DFT results

vdW-DF predicts that BaLaZn2Ge2 in P-3m1 has a calculated band gap of 0.00 eV.

GGA-PBEsol gives BeGaAlTe4 in I-4 ((001) biaxial strain, ε = -0.8%) (remark: without LO-TO splitting) a highest-frequency Γ mode without LO–TO splitting of 472 cm⁻¹.

r²SCAN gives Mn4Ru2Al3Ga3 in I4/mmm a mean atomic volume of 13.7 Å^3/atom.

r²SCAN gives TaTiSi2C4 in P3m1 a mean atomic volume of 12.0 Å^3/atom.